According to LAK on r²SCAN geometries, a Ga atom (bonded to 4 O; 2.31 Å from the defect) at interstitial H (charge +1; as a hydroxyl; nearest metals Ga at 2.3 Å, Ga at 2.6 Å, In at 2.8 Å, In at 3.1 Å and In at 3.1 Å) in amorphous InGaZnO4 quenched at 3 K/ps (remark: such values missed their lab check; a learned potential made the glass) has a quadrupole coupling C_Q of ⁷¹Ga of -22.6 MHz.
At the transition-state theory on r²SCAN+rVV10 level, the reaction [C2H3O2]H* + Ru(EtCp)2 → [C2H3O2]Ru(EtCp)* + EtCpH (Ru(EtCp)2 = bis(ethylcyclopentadienyl)ruthenium) at a full inhibitor layer of acetic acid (bound by AcOH + OH* → C2H3O2* + H2O; 3.9 per nm²) on a-Ta2O5 (4.7 OH/nm²) (1.27 nm² cell, gas at 10 Pa) (remark: not checked against measurements; one patch of a glass that a learned potential made; the reference layer relaxed to a lower form; the slab has a lower form; with estimated vibrations) shows a Arrhenius activation energy of the reaction from the adsorbed state (250 °C) of 1.65 eV, a log10 of the prefactor of the reaction from the adsorbed state in s⁻¹ (250 °C) of 13.8, a log10 of the rate constant of the reaction from the adsorbed state in s⁻¹ (250 °C) of -2.0, a log10 of the reverse rate constant in s⁻¹ (250 °C) of 7.1, a Arrhenius activation energy of desorption of the gaseous product (250 °C) of 0.77 eV and a log10 of the prefactor of desorption of the gaseous product in s⁻¹ (250 °C) of 15.0.